r2SCAN+rVV10 predicts that Ta2PdSe4S2 in C2/m has a density of states at the Fermi level of 0.14 per eV per atom.

HSE06 gives Rb2PuI6 in P-1 a theoretical minimum direct band gap of 1.52 eV.

r2SCAN gives the Sc-Ru compound Sc3Ru2 in #139 a C_abs/V of a small sphere in water (400–700 nm) of 15 μm²/μm³ and a C_abs/V of a small sphere in water (700–1350 nm) of 5.5 μm²/μm³.

r2SCAN gives the Sc-Pt-Cu compound Sc4Pt5Cu in #123 a dNN(Pt–Pt) of 2.69 Å, a closest Sc–Cu contact distance of 2.69 Å and a closest Sc–Pt contact distance of 2.74 Å.

r2SCAN predicts that Y4InC2Bi in P-6m2 has a rigidity modulus of 47.4 GPa, a Young's modulus E of 118 GPa, a Poisson's ratio of 0.25, a theoretical density of 6.38 g cm⁻³, a bulk modulus of 79.3 GPa and a universal elastic anisotropy (AU) of 0.07.

r2SCAN predicts that Y3Ru2Pt in P4/mmm has a Bader volume averaged over Y sites of 14.3 Å3, a Bader volume averaged over Ru sites of 25.2 Å3 and a Bader volume averaged over Pt sites of 26.6 Å3.

r2SCAN+U gives silver nickel fluoride (AgNiF6) in #148 a rigidity modulus of 27.0 GPa, a Young's modulus E of 65.1 GPa, a Poisson's ratio of 0.21, a theoretical density of 4.75 g cm⁻³, a bulk modulus of 32.9 GPa and a universal elastic anisotropy (AU) of 3.7.

r2SCAN predicts that the Y-Co-Pd-Ga compound YCoPd2Ga4 in #166 has a rigidity modulus of 43.9 GPa, a Young's modulus E of 117 GPa, a Poisson's ratio of 0.33, a theoretical density of 8.10 g cm⁻³, a bulk modulus of 110 GPa and a universal elastic anisotropy (AU) of 2.0.